Ru2B3 (ruthenium boride) in P6_3/mmc, #194, N-on-B substitution (N_{B}) (6-fold site), site fraction 1/24
functional: PBEsol
energy of substitution: 2.47 eV

ScVO4 (scandium vanadate) in Cmcm, #63, Hf-on-vanadium substitution (Hf_{V}), site fraction 1/6
functional: PBEsol
energy of substitution: 1.04 eV

Ir-Ni compound Ir3Ni4 in I4/mmm, #139, Ru-on-Ir substitution (Ru_{Ir}) (next to 8 Ir and 4 Ni), site fraction 1/15
functional: r2SCAN
energy of substitution: 0.01 eV

Ta-V-Fe compound Ta2VFe3 in R-3m, #166, Mn-on-vanadium substitution (Mn_{V}), site fraction 1/4
functional: SOGGA
remark: doubtful: it includes the strain energy of another functional's geometry
energy of substitution: 0.33 eV

Pd (palladium), substitutional Ge (Ge_{Pd}), site fraction 1/27
functional: PBEsol
energy of substitution: -1.81 eV

CuFeCoGe2 (copper iron cobalt germanide) in P2/c, #13, Au-on-Cu substitution (Au_{Cu}), site fraction 1/6
functional: r2SCAN
energy of substitution: 0.68 eV

2H-NbS2 in P63/mmc, In substituting for Nb, 1 in 8
functional: HSE06+D3(BJ)
remark: doubtful: it includes the strain energy of another functional's geometry
energy of substitution: 3.69 eV

As4Ga7P3 in R3, #146, Te-on-As substitution (Te_{As}) (site 2 of 2), site fraction 1/8
functional: r2SCAN
remark: doubtful
energy of substitution: 1.44 eV